AlGaNP (space group #160), +0.5% biaxial strain in the (0001) plane | BLYP+D3(BJ) | E_strain 0.512 meV per atom | mean in-plane normal stress in the tension-positive convention 1.031 GPa